| Compound | Symmetry | Functional | Enthalpy of mixing ΔH_mix from the F4̄3m end members MgS and CdS [meV per atom] |
|---|---|---|---|
| ordered Mg₀.₅Cd₀.₅S | P4̄m2 | LDA | -1.924 |